Computed values

r²SCAN+rVV10 run on SnSiS3 in P2_1/c finished: stiffness matrix element C11 = 25.0 GPa, stiffness matrix element C12 = 11.3 GPa, stiffness matrix element C13 = 11.7 GPa, stiffness matrix element C22 = 22.4 GPa, stiffness matrix element C23 = 17.4 GPa, stiffness matrix element C33 = 83.6 GPa